Simulation summary

Crystal & Theory & Remark & Result \\
\hline
the reaction Mo(CO)6* → Mo(CO)5* + CO* on Mo(321) & rev-vdW-DF2 & - & d$_{TS}$(Mo-C), breaking bond 2.39 Å; imaginary frequency of the transition state (magnitude, rigid slab) 112 cm^-1; q$_{Bader}$(ads) at the TS -3.88 e; ZPE correction to E$_{a}$,fwd -0.01 eV \\
reaction MoCp2* + H* → Mo(Cp)* + CpH* on Si-terminated Mo5Si3(110) & rev-vdW-DF2 & the saddle is only one stage's, and another may be higher; the barrier may be far too high, as the path may not begin at the reactant's lowest pose; DFT didn't follow the whole path; the saddle is mainly another motion than the bond's breaking & d$_{TS}$(Mo-C), breaking bond 2.28 Å; transition-state C–H distance for the bond being formed 1.10 Å; imaginary frequency of the transition state (magnitude, rigid slab) 42 cm^-1; q$_{Bader}$(ads) at the TS -0.16 e; ZPE correction to E$_{a}$,fwd 0.09 eV \\